- amorphous InGaZnO₄ cooled from the melt at 270 K/ps, O atom (bonded to 1 In, 2 Ga and 1 Zn; 3.94 Å from the defect) at interstitial H (charge -1; as a hydroxyl; nearest metals Zn at 2.6 Å, In at 2.6 Å, In at 2.7 Å, Ga at 3.0 Å and In at 3.4 Å): LAK on r²SCAN geometries (remark: such values missed their lab check; a learned potential made the glass; metals trap two of the electrons, and in HSE06 such forms are almost never as stable as charge +1) nuclear quadrupole coupling constant C_Q of ¹⁷O 3.25 MHz
- 2-atom Ta cluster on α-cristobalite SiO₂(101) at 4.9 F nm⁻², minimum-energy configuration found, non-reacted with the surface: DFT-PBEsol (remark: the same calculation in r2SCAN+rVV10 missed its lab check; rests on an intact structure that is metastable against reacting with the surface) E_b/n relative to isolated adatoms (positive = attractive) 3.40 eV, detachment energy of one atom to an isolated adatom 6.79 eV, E_f/atom, referenced to the bulk metal 5.44 eV, cluster binding energy per atom with respect to atoms in vacuum (> 0 if bound) 3.49 eV